Calculated properties

An O atom (bonded to 1 Ga and 3 Zn; 3.41 Å from the defect) at interstitial H (charge -1; as a hydroxyl; nearest metals Zn at 2.3 Å, Ga at 2.4 Å, Zn at 2.6 Å, Ga at 2.7 Å and Zn at 2.7 Å) in amorphous InGaZnO4 was studied in DFT-r2SCAN (remark: not checked against measurements; a learned potential made the glass; the structure isn't a minimum in HSE06; it may ionize in a larger cell; metals trap two of the electrons, and in HSE06 such forms are almost never as stable as charge +1; includes a lasting rearrangement of the glass; without the cell's charged background, about 0.2 eV higher per unit of positive charge; with the core hole its sign may differ), where its initial-state O 1s core-level binding energy shift relative to the O average in the defect-free film equals 0.06 eV and its initial-state oxygen 1s core-electron binding energy minus that of the same atom without the defect equals -0.21 eV.